Calculated properties

Formula	Symmetry	System	Functional	Remark	Result
Zr3MoRu2Si3	Amm2	-1.5% uniaxial strain along [001]	PBEsol	doubtful: the average over energy may be far from the value at the Fermi level itself, and can even change the other way	DOS within ~0.2 eV of E<sub>F</sub> 0.367 states/eV per atom
MoRu<sub>3</sub>	Pmm2, No. 25	-1% uniaxial strain along [010]	TASK	-	DOS within ~0.2 eV of E<sub>F</sub> 0.840 states/eV per atom; mean magnitude of the group velocity on the Fermi surface 4.948 10⁵ m/s
Ta<sub>4</sub>HfW<sub>5</sub>	P4/mmm, No. 123	-	PBEsol	-	DOS within ~0.2 eV of E<sub>F</sub> 0.865 states/eV per atom; Voigt–Reuss–Hill shear modulus 73.18 GPa; Hill-averaged Young's modulus 199.5 GPa; C11 347.4 GPa; C12 192.7 GPa; C13 190.7 GPa
Ni2CuAl4	I4/mmm	-	PBEsol	-	DOS within ~0.2 eV of E<sub>F</sub> 0.366 states/eV per atom; C13 84.72 GPa; C44 61.21 GPa
Ti<sub>2</sub>IrPtNi<sub>2</sub>Ga<sub>2</sub>	P-4m2, No. 115	on the lattice of Ti2IrPtNi2Al2	HSE06	-	DOS within ~0.2 eV of E<sub>F</sub> 0.576 states/eV per atom
TiPd<sub>2</sub>	I4/mmm, No. 139	at 20 GPa	WC	-	DOS within ~0.2 eV of E<sub>F</sub> 0.638 states/eV per atom; mean magnitude of the group velocity on the Fermi surface 3.528 10⁵ m/s
Ti3Mo5	Imm2	-	optB88-vdW	-	DOS within ~0.2 eV of E<sub>F</sub> 1.125 states/eV per atom
MoFe<sub>4</sub>Au	F-43m, No. 216	+2% biaxial strain in the (001) plane, other dimensions held	PBEsol	doubtful	DOS within ~0.2 eV of E<sub>F</sub> 0.773 states/eV per atom; spin polarization P close to the Fermi level -3.53 %; maximum spin magnetic moment on a single atom 1.863 μ_B; ΔE vs. the undeformed cell 13.99 meV atom⁻¹; average in-plane stress (σ<sub>xx</sub> + σ<sub>yy</sub>)/2 (tensile > 0) 9.120 GPa
Ti<sub>2</sub>In	Cmcm, No. 63	-	LDA	-	DOS within ~0.2 eV of E<sub>F</sub> 1.081 states/eV per atom
HfTa<sub>2</sub>Te<sub>6</sub>	C2/m, No. 12	at 3 GPa	LDA	-	DOS within ~0.2 eV of E<sub>F</sub> 0.549 states/eV per atom
SnAl2C	R-3m	-	r2SCAN	-	DOS within ~0.2 eV of E<sub>F</sub> 0.238 states/eV per atom; mean magnitude of the group velocity on the Fermi surface 10.42 10⁵ m/s
Bi	P6<sub>3</sub>/mmc, No. 194	-	SCAN+rVV10	-	DOS within ~0.2 eV of E<sub>F</sub> 0.586 states/eV per atom; mean magnitude of the group velocity on the Fermi surface 12.87 10⁵ m/s